1. Pt3Fe4 (R3): HSE06 density of states within about 0.2 eV of the Fermi level 0.184 states/eV per atom, spin polarisation near the Fermi level 36.35 %, largest spin moment on one atom 3.529 μB
2. LaIrSbO6 (P312), -3% biaxial strain parallel to (0001): r²SCAN density of states within about 0.2 eV of the Fermi level 0.538 states/eV per atom, spin polarisation near the Fermi level -99.44 %, largest spin moment on one atom 0.643 μB, energy relative to the unstrained cell 21.60 meV/atom, mean in-plane stress, positive in tension -7.910 GPa
3. LiTiZr2O6 (I4/m): MS2 density of states within about 0.2 eV of the Fermi level 0.266 states/eV per atom
4. WCu4 (I4/m): HSE06 density of states within about 0.2 eV of the Fermi level 0.459 states/eV per atom
5. HgPb2SnS4 (Cmmm): HSE06 density of states within about 0.2 eV of the Fermi level 0.043 states/eV per atom
6. MnCoAl (I4mm): HSE06 density of states within about 0.2 eV of the Fermi level 0.216 states/eV per atom, spin polarisation near the Fermi level 15.44 %, largest spin moment on one atom 3.935 μB
7. trimanganese silicide (P63/mmc), ↑↑↓ spin order: PBEsol density of states within about 0.2 eV of the Fermi level 1.026 states/eV per atom, spin polarisation near the Fermi level 5.86 %, largest spin moment on one atom 1.478 μB; vs observed: Mn3Si (DO3, Fm-3m): ordered moment 0.19 μB (for Mn, A,C site)
8. Eu2AgAuAs2 (P-6m2): HSE06 density of states within about 0.2 eV of the Fermi level 0.021 states/eV per atom, spin polarisation near the Fermi level 51.27 %, largest spin moment on one atom 6.709 μB
9. MgMnSi (P4/nmm), +2.4% strain applied along the [001] axis: PBEsol density of states within about 0.2 eV of the Fermi level 0.507 states/eV per atom, spin polarisation near the Fermi level -1.97 %, largest spin moment on one atom 1.865 μB, magnetocrystalline anisotropy (positive for an easy axis) 0.078 meV/atom, magnetocrystalline anisotropy per volume (positive for an easy axis) 0.821 MJ/m³, orbital moment of the most magnetic element 0.024 μB
10. Zr4Au (C2/m): vdW-DF-cx density of states within about 0.2 eV of the Fermi level 1.118 states/eV per atom
11. Zr2IrNiGe4 (Pm): PBEsol density of states within about 0.2 eV of the Fermi level 0.357 states/eV per atom
12. Ni5Si3 (Cmmm): r²SCAN density of states within about 0.2 eV of the Fermi level 0.419 states/eV per atom